Simulation summary

Crystal  Case  Method  Remark  Zero-point correction to the activation barrier (from the adsorbed state) [eV]  Zero-point correction to the transition-state energy (relative to the separated reactants) [eV]  Zero-point correction to the co-adsorption energy of both molecules before reaction [eV]  Zero-point correction to the reaction energy (from the separated reactants to the separated products) [eV]
amorphous SiO2 with 4.1 OH per nm²  etch step (*O)3Si(OH) + HF(g) + H2O(g) → (*O)2SiF(OH) + *OH + H2O(g) (HF breaking the Si-O back bond, with H2O as the proton's relay), at a site where one Si atom starts bonded to O at 1.60, O at 1.63, O at 1.64, O at 1.64 Å, 1.45 nm² cell  r²SCAN+rVV10  one patch of a glass that a learned potential made; one site of one small amorphous model; the surface is metastable, as it has a lower form  -0.02  0.19  0.21  0.09